Calculated properties

compound & symmetry & system & functional & remark & result \\
\hline
Hf$_2$S$_2$SeTe & P3m1 & - & rev-vdW-DF2 & - & volume 24.4 A^3/atom \\
CoNi$_3$Al$_2$ & P2/m & - & MS-B86bl & - & magnetization M 0.40 μ_B/atom \\
InGa$_3$Sb$_2$As$_2$ & R3m & - & PET-OMAD-S (machine-learned potential) & without LO-TO splitting & highest optical phonon frequency at Γ 245 cm⁻¹ \\
Mo2MnVPt4 & Cmmm & - & MS-B86bl & doubtful & magnetization M 0.30 μ_B/atom \\
LaO$_2$ & C2/m & - & GGA-PBEsol & without LO-TO splitting & highest optical phonon frequency at Γ 864 cm⁻¹ \\
W5Mo & P-3m1 & - & GGA-PBEsol & - & density of states within about 0.2 eV of the Fermi energy 0.501 states/eV per atom; Drude ħω_p (rms average over x, y and z) 7.869 eV; in-plane Drude plasma frequency 7.864 eV; c-axis Drude plasma frequency 7.878 eV; ρ$_{0λ}$ averaged over transport directions 7.582 10⁻¹⁶ Ω m²; product of resistivity and electron mean free path in the ab plane 7.643 10⁻¹⁶ Ω m² \\
Zn$_4$Hf$_3$SnO$_{12}$ & P$\bar{1}$ & - & r²SCAN & - & volume 11.2 A^3/atom \\
Mg$_3$HgS$_4$ & P$\bar{4}$3m & at 3 GPa & r²SCAN & - & lowest Γ-point phonon frequency excluding acoustic modes (imaginary reported as negative) 50.40 cm⁻¹; mean κ$_{lat}$ (T = 300 K) 4.602 W/m·K; average lattice thermal conductivity of the isotopically pure crystal at 300 K 4.686 W/m·K \\
Au3Cu & Pm-3m & -3% uniaxial strain along [111] & WC & doubtful & density of states within about 0.2 eV of the Fermi energy 0.292 states/eV per atom; mean Fermi speed 8.846 10⁵ m/s; energy relative to the unstrained structure 4.804 meV atom⁻¹ \\
HfZr3C4 & Cm & on the lattice of HfZr3B4 & GGA-PBEsol & - & density of states within about 0.2 eV of the Fermi energy 0.193 states/eV per atom \\
MoNbO$_4$ & P$\bar{4}$2$_1$m & - & PBEsol+DMFT & - & highest long-lived on-site d-electron moment in the paramagnetic (PM) phase 0.566 μB; maximum equal-time d-shell moment 1.675 μB; quasiparticle mass enhancement 1/Z 1.531 \\
ZrVCu2Ge4 & P4mm & on the lattice of NbVCu2Ge4 & GGA-PBEsol & - & density of states within about 0.2 eV of the Fermi energy 0.273 states/eV per atom \\
V$_5$Mo$_2$ & I4/mmm & on the lattice of Ta5Mo2 & OFR2 & - & density of states within about 0.2 eV of the Fermi energy 1.702 states/eV per atom \\
MoPtNi$_2$ & I4/mmm & - & GGA-PBEsol & - & density of states within about 0.2 eV of the Fermi energy 0.795 states/eV per atom; mean Fermi speed 3.471 10⁵ m/s; modulus of rigidity (Hill average) 105.8 GPa; Young's modulus (Voigt–Reuss–Hill average) 280.7 GPa; Drude ħω_p (rms average over x, y and z) 4.949 eV; in-plane Drude plasma frequency 5.719 eV \\
YSc$_2$InN & P4/mmm & +1.5% uniaxial strain along [110], other dimensions held & MS-B86bl & - & density of states within about 0.2 eV of the Fermi energy 0.491 states/eV per atom; energy relative to the unstrained structure 2.313 meV atom⁻¹; axial stress under uniaxial loading (tensile positive) 3.115 GPa \\
Cs4AuBr3 & Cmmm & - & GAM & without LO-TO splitting & highest optical phonon frequency at Γ 76 cm⁻¹ \\